{"compound": "amorphous AlF₃", "system": "reaction Al(HCOO)* + 2 F* → Al vacancy + AlF2(HCOO)(g) at a top Al atom (originally bonded to 5 F), 1.39 nm² slab cell", "method": "r2SCAN+rVV10", "remark": "not checked against measurements; one site of one small amorphous model", "desorption energy of the etch product [eV]": 4.43}
{"compound": "fluorinated α-Al₂O₃(0001), θ(F) = 10.2 nm⁻²", "system": "reaction Al(acac)3* → Al vacancy + Al(acac)3(g) at a top Al atom (originally bonded to 3 F and 3 O), rebuilt surface, 1.37 nm² simulation cell", "method": "rev-vdW-DF2//r2SCAN+rVV10", "remark": "not checked against measurements; a state may be metastable; crowded by its periodic images; the starting site has a lower form; the surface has many rebuilt forms, and lower ones may exist", "desorption energy of the etch product [eV]": 4.72}
{"compound": "fluorinated monoclinic HfO2(-111), with 18.3 F per nm²", "system": "reaction Hf(CH3CN)2* + 4 F* → Hf vacancy + HfF4(CH3CN)2(g) at a top Hf atom (originally bonded to already come out onto the surface, 6.3 Å from its site, and has 6 F), in a rebuilt form of the surface, 1.31 nm² cell", "method": "RPBE//r2SCAN+rVV10", "remark": "not checked against measurements; the surface has many rebuilt forms, and lower ones may exist; the surface is metastable, as it has a lower form", "desorption energy of the etch product [eV]": 1.08}
{"compound": "(100) HfF₄ with one additional HfF₄ unit", "system": "reaction HfCl2* + 2 F* → HfF2Cl2(g) at the added Hf atom (originally bonded to 6 F), 1.52 nm² slab cell", "method": "ωB97M-V//r2SCAN+rVV10", "remark": "not checked against measurements", "desorption energy of the etch product [eV]": 2.05}
{"compound": "amorphous HfF₄", "system": "reaction Hf(acac)3* + F* → Hf vacancy + HfF(acac)3(g) at a top Hf atom (originally bonded to 6 F), 1.39 nm² slab cell", "method": "RPBE//r2SCAN+rVV10", "remark": "not checked against measurements; a state may be metastable; crowded by its periodic images; includes a rearrangement of the surface; one site of one small amorphous model", "desorption energy of the etch product [eV]": -0.93}
{"compound": "bare bixbyite In2O3(111)", "system": "reaction InCl3(CH3CN)* + 3 H* (on O) → In vacancy holding 3 H + InCl3(CH3CN)(g) at a top In atom (originally bonded to 5 O), 1.78 nm² cell", "method": "HSE06-D3(BJ)//r2SCAN+rVV10", "remark": "not checked against measurements; a state may be metastable; the last uptake includes an O atom's return to its site", "desorption energy of the etch product [eV]": 2.97}
{"compound": "clean (101̄0)-oriented slab of wurtzite ZnO", "system": "reaction Zn(hfac)2* + 2 H* (on O) → Zn vacancy holding 2 H + Zn(hfac)2(g) at a top Zn atom (originally bonded to 3 O), 1.34 nm² slab cell", "method": "RPBE//r2SCAN+rVV10", "remark": "not checked against measurements; a state may be metastable; a structure isn't fully relaxed; crowded by its periodic images", "desorption energy of the etch product [eV]": 0.29}
{"compound": "fluorinated β-Ga2O3(010), with 11.6 F per nm²", "system": "reaction GaI* + 2 F* → Ga vacancy + GaF2I(g) at a top Ga atom (originally bonded to 3 F and 2 O), 1.37 nm² cell", "method": "RPBE//r2SCAN+rVV10", "remark": "not checked against measurements; the surface is metastable, as it has a lower form", "desorption energy of the etch product [eV]": 2.06}